Computed values

optB88-vdW predicts that CsSe$_4$TlY$_2$ (P$\bar{6}$m2) (uniaxial strain ∥ [0001]: -0.5%) has an elastic strain energy of 0.155 meV/atom and a σ$_{uniaxial}$ (tensile > 0) of -0.303 GPa.
MACE-MPA-0 (machine-learned potential) gives Hf$_3$N$_4$Ta (Pmm2) (uniaxial strain ∥ [100]: +2.25%) an elastic strain energy of 7.189 meV/atom and a σ$_{uniaxial}$ (tensile > 0) of 8.880 GPa.
GFN1-xTB (tight binding) gives Pb$_3$Se$_4$Sn (R$\bar{3}$m) ((0001)-plane biaxial strain: -1%) an elastic strain energy of 1.334 meV/atom and an average in-plane normal stress (+ tensile, − compressive) of -0.872 GPa.
MS0 gives Sc2InN3 (Immm) (+1% uniaxial strain along [100]) an elastic strain energy of 1.092 meV/atom and a σ$_{uniaxial}$ (tensile > 0) of 3.555 GPa.
TM predicts that C$_2$InKO$_6$ (R$\bar{3}$) ((0001)-plane biaxial strain: +0.8%) has an elastic strain energy of 0.435 meV/atom and an average in-plane normal stress (+ tensile, − compressive) of 0.820 GPa.
LDA predicts that Cd$_2$HfO$_4$ (C2/m) (+2.25% biaxial (001) strain at constant perpendicular cell length) has an elastic strain energy of 8.997 meV/atom and an average in-plane normal stress (+ tensile, − compressive) of 5.037 GPa.
SevenNet-l3i5 (machine-learned potential) gives CrTi$_2$ (Cmcm) ((001)-plane biaxial strain: -1.5%) an elastic strain energy of 3.910 meV/atom and an average in-plane normal stress (+ tensile, − compressive) of -3.005 GPa.
r2SCAN predicts that AlAsInSb (Pmm2) (uniaxial strain ∥ [010]: +2.4%) has an elastic strain energy of 4.061 meV/atom and a σ$_{uniaxial}$ (tensile > 0) of 1.873 GPa.